[HSE06] Sc2CuGa2 (space group C2/m, no. 12), (010) slab, 8.2 Å thick film: DOS near E_F (about ±0.2 eV) = 0.478 states/eV per atom